DFT results

Formula; Symmetry; Case; Functional; Remark; Result
intermediate of the gas-phase ligand exchange Ti(N(CH3)2)4 + SiH2Cl2 → TiH(N(CH3)2)3 + SiHCl2N(CH3)2; -; singlet, with both the old and the new bonds; PW6B95-D3(BJ)//ωB97X-D3(BJ); not checked against measurements; relative enthalpy ΔH at 298 K (isolated reactants taken as zero) -19.3 kJ/mol
β-Si3N4(0001) (NH2: 6.0 nm⁻², NH: 6.0 nm⁻²); -; "etch step (*N)2SiF2 + PF3(g) → (*N)SiF3 + *N(PF2) (PF3 breaking the Si-N back bond; once the site has reacted with 1 HF; the site also has a dative bond to *NH2), 1.50 nm² cell"; HSE06-D3(BJ)//r2SCAN+rVV10; "not checked against measurements; other bonds change too"; "product energy relative to the separated reactants 1.02 eV; ΔE_r for the best of the sites examined (separated reactants to product) 0.36 eV"
adsorbate-free Ni(111); -; etch step CCl4(g) → CCl3 (on 3 Ni) + Cl (on 3 Ni), where the CCl3 is held only through its Cl, with no bond from its C to the surface (CCl4 breaking its C-Cl bond), 0.83 nm² cell; r2SCAN+rVV10; -; zero-point energy correction to the pre-reaction adsorption energy -0.02 eV
alpha-quartz SiO2; P3221; Al on Si's site next to interstitial Na, charge -1, spin 1/2, about C1 symmetry, nucleus: O with 2 Si at 1.59 to 1.71 Å, 1.71 Å from the atom with the most spin; HSE06; this charge is never the stable one; "¹⁷O A-tensor eigenvalue of smallest magnitude -131 MHz; intermediate-magnitude principal value of the ¹⁷O hyperfine tensor -133 MHz; largest-magnitude principal value of the ¹⁷O hyperfine tensor -177 MHz; core spin-polarisation contribution to A_iso(¹⁷O) 9.44 MHz"
cubic scandium sesquioxide; -; F_O–F_O pair, in its lowest form at each charge; r2SCAN; "the supercell may bias an open shell's anisotropy; not checked against measurements"; "lowest principal value of the defect elastic dipole, q = -1, Fermi energy at the valence-band maximum (expansion positive) 6.4 eV; middle of the three eigenvalues of the elastic dipole P, charge state q = -1, Fermi level pinned at the VBM, P > 0 for expansion 7.2 eV; largest eigenvalue of the defect force-dipole tensor at charge -1, with the Fermi level at the valence band edge (positive when the defect expands the lattice) 11.8 eV"
transition state in the aqueous cleavage of the Si-H bond of SiH(SiH3)2-H (a cluster model of silicon) by HF; -; "no further explicit waters, etchant at 1 mol/L, direct path with no adduct; at this point: Si-F forms, Si-H breaks and H transfer"; B3LYP-D4/C-PCM; -; "Si–H distance to the leaving group 1.714 Å; imaginary frequency magnitude 790 cm⁻¹; Si···F distance for the bond being formed 2.179 Å; angle θ between the incipient bond and the bond to the leaving group (LG) 69 deg"
wurtzite beryllium monoxide; -; Fe_i, in the growth that favours it most, with chemical potentials relative to the elements of 0 eV for Fe; r2SCAN with HSE06 band edges; "a lower state may be missing; not converged with the cell's size; not checked against measurements"; defect formation energy ΔH_D,q (q = -2, E_F = E_V) 26.33 eV
polar Pca2₁ phase of ZrO2 with 3.12 cat.% Al and 3.12 cat.% V; -; stress-free, one quasi-random Zr30AlVO64 cell, single domain, axis 1 the long one and 3 along the polarization as counted from fluorite; r2SCAN; not checked against measurements; "stiffness coefficient C11 285 GPa; stiffness coefficient C22 367 GPa; stiffness coefficient C33 374 GPa; stiffness coefficient C23 125 GPa; stiffness coefficient C13 86 GPa; stiffness coefficient C12 111 GPa"
hexagonal lanthanum sesquioxide; P-3m1; Si_La–H_i pair, charge 0; r2SCAN; such values missed their lab check; "initial-state O 1s core-level binding energy shift relative to the pristine crystal for an atom 0.7 Å from the defect center 0.64 eV; initial-state O 1s core-level binding energy shift relative to the pristine crystal for an atom 2.5 Å from the defect center 0.72 eV; O 1s ΔBE (initial state, defective minus perfect crystal, 2-atom average at 2.8 Å from the defect center) 0.02 eV; O 1s ΔBE (initial state, defective minus perfect crystal, 2-atom average at 3.3 Å from the defect center) 0.58 eV; initial-state O 1s core-level binding energy shift relative to the pristine crystal for an atom 3.5 Å from the defect center 0.11 eV; O 1s ΔBE (initial state, defective minus perfect crystal, 2-atom average at 3.6 Å from the defect center) -0.35 eV"
elementary step RuF5* + H* ⟶ RuF4* + HF* on H-precovered Ru(0001) at 11.8 H per nm²; -; 1.02 nm² cell; rev-vdW-DF2; "this method missed its lab check on clean surfaces' barriers; only an estimate, as no saddle converged"; activation barrier from reactants adsorbed at infinite separation 1.57 eV
substrate-free ultrathin film of anatase-type TiO2 (parent space group I41/amd, (110) orientation, 12 cation layers); -; with 3 H2O taken up on each face per 25 Å² cell; HSE06 on r2SCAN+rVV10 geometries; "not checked against measurements; these methods wrongly put other TiO2 phases below rutile"; "energy with respect to bulk rutile (P42/mnm) and gas-phase H2O at 0 K -235.6 meV per cation; total energy of the uncleaved crystal relative to that of bulk rutile (space group P42/mnm) -91.7 meV per cation"
O vacancy near the amorphous La2O3/amorphous SiO2 interface; -; 3.1 Å into the amorphous La2O3 from interface 1, at a site bonded to 4 La; r2SCAN; "one site in one model; the glass itself may hold the carrier; the same calculation in HSE06 missed its lab check"; (+1/0) charge transition level above the VBM of amorphous La2O3 3.36 eV
OsAl; Pm-3m; dissolved Ru, rich limits set by the pure elements or spontaneous vacancies, ignoring other compounds; r2SCAN; "this method missed its lab check; this route is in doubt"; "Os-rich equilibrium activation enthalpy of diffusion via V_Os, with its most stable site as the zero of energy 4.25 eV; activation energy for Al-vacancy-mediated diffusion at equilibrium under Os-rich conditions, referenced to the most stable site 7.55 eV; activation energy for Os-vacancy-mediated diffusion at equilibrium under Al-rich conditions, referenced to the most stable site 3.37 eV; Al-rich equilibrium activation enthalpy of diffusion via V_Al, with its most stable site as the zero of energy 10.20 eV"
rutile germanium(IV) oxide; -; W_Ge, charge +2, no free-carrier scattering, 1e20 defects/cm³; PBEsol (partly with r2SCAN force constants) + T-matrix and Boltzmann transport; "the same calculation in r2SCAN missed its lab check on dopants that give free carriers; rough, as a distortion around the defect is nearly unstable"; "mean phonon-defect scattering rate τ⁻¹ at 1.5 THz from the mass perturbation V_M alone 0.58 ns⁻¹; mean phonon-defect scattering rate τ⁻¹ at 2 THz from the mass perturbation V_M alone 2.4 ns⁻¹; mean phonon-defect scattering rate τ⁻¹ at 3 THz from the mass perturbation V_M alone 37 ns⁻¹; mean phonon-defect scattering rate τ⁻¹ at 4 THz from the mass perturbation V_M alone 120 ns⁻¹; mean phonon-defect scattering rate τ⁻¹ at 6 THz from the mass perturbation V_M alone 43 ns⁻¹; mean phonon-defect scattering rate τ⁻¹ at 8 THz from the mass perturbation V_M alone 28 ns⁻¹"
amorphous Ta3N5 network; -; reaction Ta-N + H2 → Ta-H + H-N of one molecule with one Ta-N bond, at the bond with the lowest transition state found; r2SCAN on r2SCAN+rVV10 geometries; "barely checked against measurements; a learned potential made the glass; probably about 0.2 eV too low, to judge by coupled cluster on molecules; the search is unsure in glasses with a metal; the attacked bond doesn't fully break"; E_TS − E(lowest state of the molecule beside the bond) 0.25 eV
Al(CH3CH(CH2)CH3)3 adsorbed on the Al-terminated RuAl(100) surface; -; -; RPBE//rev-vdW-DF2; the same calculation in rev-vdW-DF2 missed its lab check; E_ads (negative if bound) 0.21 eV